r2SCAN+rVV10 predicts that one Ar atom on free-standing graphene with a six-atom hole (one ring) whose 6 rim atoms are replaced by N (at the transition state for passing through) (remark: within the noise) has an imaginary frequency along the reaction coordinate with the sheet fixed of 81 cm-1.
r2SCAN+rVV10 gives one Ar atom on free-standing monolayer h-BN with a four-atom hole (one N and its three neighbours) whose 6 rim atoms are replaced by O (translocation transition state) (remark: within the noise) an imaginary frequency along the reaction coordinate with the sheet fixed of 90 cm-1.